Computed values

amorphous Si$_3$N$_4$ with 4.3 NH$_2$ and 4.3 NH per 100 Å² versus amorphous SiO$_2$ with 4.1 OH per 100 Å², initial uptake of MoCl5 after the inhibitor acetic acid (100 Pa; a full layer wherever it stays), precursor at 10 Pa
functional: transition-state theory on r2SCAN+rVV10 (no better than guessing on published processes)
remark: this method missed its lab check on sticking probabilities; first steps on ideal surfaces, not a film's selectivity; one patch of a glass that a learned potential made; the limits are for a further step that takes 1 s or no time; the slab has a lower form; this approach missed its lab check on selectivity; uptake on Si3N4 is rough
lower limit of log10 of the uptake rate on Si3N4 over that on SiO2 (250 °C): 8.9
upper limit of log10 of the uptake rate on Si3N4 over that on SiO2 (250 °C): 15.5